Calculated properties

Calculations on FeW4(N3)23NBr (P1) with r2SCAN+rVV10 yield a calculated band-gap energy of 1.11 eV.
With r2SCAN meta-GGA, we obtain for a (10-11) slab of hexagonal AlN2Ta (P63/mmc) an ionization potential (IP) of 3.91 eV.
Calculations on a (210) slab of orthorhombic CdN2Si (Pna21) with r2SCAN+rVV10 (remark: may be polar) yield a surface energy σ of 2.12 J/m².
Calculations on a (0001) slab of trigonal CuSe2Y (P3m1) with r2SCAN meta-GGA (remark: may be polar) yield a surface energy σ of 0.53 J/m².
Calculations on AcBN2 (R-3c) with r2SCAN+rVV10 yield a bulk modulus of 134 GPa.
Calculations on Sr2BiTaO6 (P21/c) with r2SCAN+rVV10, without spin-orbit coupling, averaged at 300 K, over all directions yield an average effective mass of holes of 0.60 mₑ.
With r2SCAN meta-GGA, we obtain for tetragonal GaHfTe (P4/nmm) a mass density of 9.70 g/cm^3, an energy relative to competing phases of 120 meV per atom, a cohesive energy (E_coh) of 4.45 eV atom⁻¹ and a Fermi-level density of states of 0.43 per eV per atom.
With r2SCAN+rVV10, we obtain for orthorhombic CdLaSe4Y (Imma) a calculated band-gap energy of 1.06 eV.
Calculations on orthorhombic Cs3F5Sn (Ibam) with HSE06 hybrid DFT yield a calculated band-gap energy of 3.05 eV.
With HSE06 hybrid DFT, we obtain for trigonal HfLi3N3Sn (P3m1) a calculated band-gap energy of 0.89 eV.
Calculations on cubic MoTi (Pm-3m) with r2SCAN meta-GGA yield a V/N of 15.7 Å³ per atom.
With r2SCANh, we obtain for triclinic CdCu16Ga15IS15Se16 (P1) a formation enthalpy of -0.66 eV atom⁻¹.
With r2SCAN meta-GGA, we obtain for monoclinic Hf7N11ScTi (Cm) (remark: the magnetic order is undecided) a maximum atomic magnetic moment μ_max of 0.24 μ_B, a volume magnetization μ_0M of 0.00 T, a magnitude of the spin polarisation of the Fermi-level density of states of 0.00 % and a lowest energy among non-FM spin configurations, referenced to FM of -3 meV per magnetic atom.
With r2SCAN meta-GGA, we obtain for orthorhombic Be2GaGeN5Si (C2221) a V/N of 9.3 Å³ per atom.
With r2SCANh, we obtain for NaBiTe2 (R-3m) a calculated smallest direct band-gap energy E_g,dir of 2.06 eV, a mass density of 6.17 g/cm^3 and an energy relative to competing phases of -57 meV per atom.
With r2SCAN meta-GGA, we obtain for cubic Ca2GaHg (Fm-3m) a mass density of 5.71 g/cm^3, an energy relative to competing phases of 26 meV per atom, a cohesive energy (E_coh) of 2.41 eV atom⁻¹ and a Fermi-level density of states of 0.54 per eV per atom.